Computed values

Q: What does PW6B95-D3(BJ)//ωB97X-D3(BJ) give for the homogeneous gas reaction in which RuCl2(CO)2 oxidatively adds SiH2Cl2 to afford RuH(SiHCl2)Cl2(CO)2 (remark: the same calculation in ωB97M-V missed its lab check on transition metals' reaction enthalpies; a species has a lower, rearranged form; a species has a lower isomer)?
A: The ΔrH(298 K) is -36.1 kJ/mol.

Q: What does r2SCAN ΔSCF give for C on O's site next to Sn on Hf's site in monoclinic HfO2 (space group P21/c) (charge +2, on the O site with 3 Hf at 2.04 to 2.14 Å, atom: Sn with 2 O at 2.02 to 2.13 Å and 1 C at 2.09 Å, part of the defect) (remark: such values missed their lab check, which had only other elements)?
A: The Sn 3d core-level binding energy shift relative to substitutional Sn on the Hf site in charge state 0 is -0.46 eV, the initial-state contribution to the Sn 3d core-level shift relative to substitutional Sn on the Hf site in charge state 0 is -0.08 eV and the final-state contribution to the Sn 3d core-level shift relative to Sn on the Hf site in charge state 0 is -0.38 eV.

Task: estimate the harmonic transition-state theory on rev-vdW-DF2 result for the reaction MoBr* + H* → Mo* + HBr* on Mo/Si-terminated tetragonal MoSi2(110) (remark: this method missed its lab check on barriers; a lower path, on which other bonds change too, may exist).
Answer: log₁₀(k1/s⁻¹), forward step, per site with θ = 1 for each adsorbed reactant, T = 200 °C -8.7, log₁₀(k1/s⁻¹), forward step, per site with θ = 1 for each adsorbed reactant, T = 300 °C -4.9, log₁₀(k1/s⁻¹), forward step, per site with θ = 1 for each adsorbed reactant, T = 400 °C -2.3 and log10(k_rev/s⁻¹) at 300 °C, per site at unit coverages 11.4

Q: What does PBE0-D3(BJ)//ωB97X-D3(BJ) give for the product complex of the gas-phase abstraction Ir(acac)(CO)2 + O → Ir(CH3C(O)CHC(CH2)O)(CO)2 + OH (triplet; acac: acetylacetonate) (remark: not checked against measurements)?
A: The enthalpy relative to the separated reactants at 298 K is -143.4 kJ/mol.

Q: What does rev-vdW-DF2 give for an adlayer of Me-amd on Al/Cu-terminated η2-CuAl(001) (axes b < c < a) (1.23 nm² cell, Me-amd: N,N'-dimethylacetamidinate) (remark: not checked against measurements)?
A: The average formation energy ΔE_form per adsorbed species at 0.8 adsorbates/nm², with gaseous CH4, NH3 and H2 as references is 2.12 eV, the average formation energy ΔE_form per adsorbed species at 1.6 adsorbates/nm², with gaseous CH4, NH3 and H2 as references is 2.18 eV, the average formation energy ΔE_form per adsorbed species at 2.4 adsorbates/nm², with gaseous CH4, NH3 and H2 as references is 2.26 eV, the average formation energy ΔE_form per adsorbed species at 3.2 adsorbates/nm², with gaseous CH4, NH3 and H2 as references is 2.49 eV and the average formation energy ΔE_form per adsorbed species at 4.1 adsorbates/nm², with gaseous CH4, NH3 and H2 as references is 3.06 eV.

Q: What does RPBE give for As at the Σ5 (310)[001] symmetric tilt grain boundary in bcc Mo (one solute atom per 0.78 nm²) (remark: the same calculation in r2SCAN missed its lab check)?
A: The energy change on moving the solute from a substitutional site in bulk Mo to the most stable segregation site is -0.91 eV.

Q: What does PBEsol ΔSCF on HSE06 geometries give for an Al atom (bonded to 3 O at 1.86 to 1.89 Å and 1 Zr at 3.15 Å; 1.7 Å from the defect's centre; 1.6 Å into the amorphous Al2O3 from the interface) at an O vacancy (charge 0; 0.1 Å into the amorphous Al2O3 from the interface) in a stack of amorphous ZrO2 film on amorphous Al2O3 (remark: atoms' shifts narrowly missed their lab check; one small model of the interface; the frozen core made Al's shifts 12% off in test molecules)?
A: The Al 2p chemical shift from the average binding energy in the bulk-like region of the amorphous Al2O3 in the absence of the defect is -1.06 eV, the initial-state part of ΔEB(Al 2p) w.r.t. the mean EB of interior sites in amorphous Al2O3 with the defect absent is -0.03 eV and the final-state contribution to the Al 2p core-level shift relative to the mean line inside defect-free amorphous Al2O3 is -1.03 eV.

Task: estimate the r2SCAN ΔSCF on r2SCAN+rVV10 geometries result for a C atom (in C4H12NSi; bonded to 2 H, N and C; one of 2 alike) of the adsorbed product of the step N-H* + SiH2(NEt2)2 → N-SiH2(NEt2)* + HNEt2 on TiN(111), with a full layer of NH in the places of the next N (coverage 1.08 per nm²) (remark: not checked against measurements; an idealized termination; the product may have lower forms; the hole is probably overscreened in this small cell).
Answer: core-level C 1s binding-energy shift (relative to C bonded to 2 H, N and C in gaseous SiH2(NEt2)2, after adding the adsorbate-free surface's work function) -1.57 eV and final-state (screening) part of the C 1s shift (relative to C bonded to 2 H, N and C in gaseous SiH2(NEt2)2, after adding the adsorbate-free surface's work function) -1.24 eV

Q: What does harmonic transition-state theory on rev-vdW-DF2 give for the decomposition of surface-bound C2H4 to 2 surface-bound CH2 fragments on cobalt/silicon-terminated CoSi2(110) (remark: this method missed its lab check on barriers)?
A: The log10 of the forward rate constant in s⁻¹ at 200 °C is 0.1, the log10 of the forward rate constant in s⁻¹ at 300 °C is 2.4, the log10 of the forward rate constant in s⁻¹ at 400 °C is 4.0, the log10(k_rev/s⁻¹) at 300 °C, per site at unit coverages is 0.3 and the log10 of the fraction of gas-phase collisions with the surface that lead to reaction at 300 °C is -2.7.

Q: What does r2SCAN-D4//rev-vdW-DF2 give for gaseous Os2(C5Me5)2H4 in the saturated vapor over solid Os2(C5Me5)2H4 (molecular crystal, space group P2/c, 2 formula units per primitive cell) (remark: the same calculation in rev-vdW-DF2 missed its lab check on differences between like compounds; melting and decomposition are ignored; this method overstates metal-organics' vapor pressures, on average over tenfold; a very soft mode may overstate the entropy and pressure)?
A: The yi at T_sat(1 Torr) is 1.

Q: What does HSE06 on r2SCAN+rVV10 geometries give for calcium and zirconium co-doped AlN, hexagonal BN-like polymorph with planarity enforced, 8.33% and 8.33% of cation sites respectively (clamped to the wurtzite phase's (0001) plane at +1% biaxial strain, one quasi-random Al40Ca4Zr4N48 cell) (remark: not checked against measurements)?
A: The ΔE relative to the wurtzite film is 293.3 meV per formula unit.

Q: What does RPBE on r2SCAN geometries give for one impact of a neutral 50 eV Ar atom on (100)-oriented silicon with 13.5 × 10¹⁴ fluorine atoms/cm² added to its bare p(2×2) asymmetric-dimer surface (incident along the normal, aimed at a point 0.1 Å from the middle of the widest gap between the top atoms, on a line that passes 1.44 Å from F 0.5 Å below the top and 0.89 Å from Si 3.5 Å below the top, slab at 0 K, at the moment of the greatest force on the projectile) (remark: not checked against measurements; one trajectory, not a mean)?
A: The potential energy V (zero for the slab at rest with the projectile far away) is 24.43 eV.